First-principles data

Experimentally, TlF (Pbcm) at ambient pressure has a refractive index of 2.055 (at 589 nm). Within HSE06+BSE, TlF (space group P4/nmm) (at 1.5 GPa) is found to have a 589 nm refractive index with excitonic contributions included of 2.684.
Cu3CeBi2 (space group #164) was studied in LDA, where its volume equals 19.8 Å3/atom.
Within r2SCAN+rVV10, LuHBr2 (space group #194) is found to have an effective mass of electrons of 0.78 m_e.
Ge2Si (space group #164) (+0.75% biaxial strain in the (0001) plane) was studied in r2SCANh, where its calculated Eg equals 1.09 eV.
Within HSE06, SrZn2AlGe (space group #107) is found to have a frequency of the lowest Γ-point optical mode (negative values denote imaginary frequencies) of 79.44 cm-1.
Sc4Ru (space group #87) was studied in PET-MAD-S 1.6 (machine-learned potential), where its G_VRH equals 26.39 GPa, its Young's modulus E in the Hill approximation equals 69.70 GPa, its elastic stiffness constant C11 equals 91.53 GPa, its elastic stiffness constant C12 equals 48.56 GPa, its elastic stiffness constant C13 equals 37.25 GPa and its elastic stiffness constant C33 equals 165.5 GPa.
Within PBEsol+D3(BJ), tetragonal SiS2 (space group I-42d) (+1.6% biaxial strain in the (110) plane, other dimensions held) is found to have a calculated minimum direct band gap of 3.197 eV.
Ta2W3Mn (space group #166) (on the lattice of Ta2V3Mn) was studied in PBEsol, where its electronic density of states near the Fermi level (within about 0.2 eV) equals 1.175 states/eV per atom.
MoVC2 (space group #194) was studied in PBEsol, where its bulk modulus equals 338 GPa.
Within PBEsol, La2BiO3 (space group #12) is found to have a volume of 22.3 Å3/atom.
KAl2NbO6 (space group #12) was studied in MACE-MPA-0 (machine-learned potential), where its volume equals 12.2 Å3/atom.
Within r2SCAN, Zr6PdSb (space group #200) is found to have a formation energy from the elements of -0.42 eV per atom.
MgZnGaAl2 (space group #107) was studied in LDA (remark: doubtful: it includes the strain energy of another functional's geometry), where its formation energy from the elements equals -0.05 eV per atom.
Within r2SCAN, Nb2MoAu (space group Fm-3m) is found to have an electronic density of states near the Fermi level (within about 0.2 eV) of 0.906 states/eV per atom and a mean Fermi velocity ⟨vF⟩ of 3.594 10⁵ m/s.
SrYSi (space group #129) was studied in HSE06, where its calculated Eg equals 0.00 eV.
Sc4RhPd3 (space group #123) was studied in HSE06 (remark: doubtful: it includes the strain energy of another functional's geometry), where its formation energy from the elements equals -1.10 eV per atom.